First-principles data

## Li2ScInO4 (P2/m, monoclinic)
r²SCAN results
electron DOS mass mde: 0.48 mₑ
effective conduction band density of states (300 K): 8.5e+18 cm^-3
energy offset of the second conduction band from the first: 0.83 eV
hole effective mass: 2.2 mₑ
hole DOS mass mdh: 8.1 mₑ
valence band effective density of states Nv at 300 K: 5.8e+20 cm^-3

## EuSbF8 (P21/m, monoclinic)
r²SCAN results
electron DOS mass mde: 18 mₑ
effective conduction band density of states (300 K): 1.8e+21 cm^-3
energy difference from the first conduction band to the next with the same spin: 0.00 eV
E_CBM(opposite spin) − E_CBM: 3.28 eV
hole DOS mass mdh: 27 mₑ
valence band effective density of states Nv at 300 K: 3.6e+21 cm^-3

## C7H7NO (P21/c, monoclinic)
r2SCAN+rVV10 results
electron DOS mass mde: 5.4 mₑ
effective conduction band density of states (300 K): 3.1e+20 cm^-3
energy offset of the second conduction band from the first: 0.00 eV
hole effective mass: 6.4 mₑ
hole DOS mass mdh: 9.7 mₑ
valence band effective density of states Nv at 300 K: 7.5e+20 cm^-3

## CaReN3 (C2/c, monoclinic)
r²SCAN results
electron DOS mass mde: 4.3 mₑ
effective conduction band density of states (300 K): 2.2e+20 cm^-3
energy offset of the second conduction band from the first: 0.00 eV
hole effective mass: 3.3 mₑ
hole DOS mass mdh: 3.3 mₑ
valence band effective density of states Nv at 300 K: 1.5e+20 cm^-3